monoclinic tantalum diselenide (C2/m)
functional: PBE+D3(BJ)
average distance from the Se site to its 3 nearest neighbors: 2.604 Å

MoV3Se8 (C2/m)
functional: r2SCAN
average distance from the Se site to its 3 nearest neighbors: 2.520 Å

monoclinic CdSbSe₃ (C2/m)
functional: PBE+D3(BJ)
average distance from the Se site to its 3 nearest neighbors: 2.736 Å

monoclinic HfPtSe₄ (P2/m)
functional: PBE+D3(BJ)
average distance from the Se site to its 3 nearest neighbors: 2.609 Å

monoclinic molybdenum diselenide (P2₁/m)
functional: r2SCAN+D3(BJ)
average distance from the Se site to its 3 nearest neighbors: 2.561 Å

monoclinic VSn₂NbSe₈ (P2/m)
functional: PBE+D3(BJ)
average distance from the Se site to its 3 nearest neighbors: 2.639 Å

MoReSe4 (Cm)
functional: PBE+D3(BJ)
average distance from the Se site to its 3 nearest neighbors: 2.533 Å

monoclinic NbV₃Se₈ (C2/m)
functional: PBEsol
average distance from the Se site to its 3 nearest neighbors: 2.489 Å

monoclinic TaSnSe₄ (P2/m)
functional: PBE+D3(BJ)
average distance from the Se site to its 3 nearest neighbors: 2.683 Å

V2TaNbSe8 (C2/m)
functional: LDA
average distance from the Se site to its 3 nearest neighbors: 2.486 Å

monoclinic Sn₃PtSe₈ (C2/m)
functional: PBE+D3(BJ)
average distance from the Se site to its 3 nearest neighbors: 2.680 Å

monoclinic TaRuSe₄ (P2₁/c)
functional: PBE
average distance from the Se site to its 3 nearest neighbors: 2.557 Å

monoclinic HfZr₂SnSe₈ (Cm)
functional: r2SCAN+D3(BJ)
average distance from the Se site to its 3 nearest neighbors: 2.692 Å

ZrMoSe4 (P2/m)
functional: rVV10
average distance from the Se site to its 3 nearest neighbors: 2.658 Å